{"compound": "rock-salt MgO", "system": "titanium substituting for magnesium (TiMg), net charge +2 e", "method": "r2SCAN", "remark": "such values missed their lab check, which had only other elements; the frozen core may make Mg's shifts 10 to 20% too large", "initial-state chemical shift of the Mg 2p binding energy with respect to the defect-free host, averaged over 9 atoms located 3.0 Å from the center of the defect [eV]": 0.86}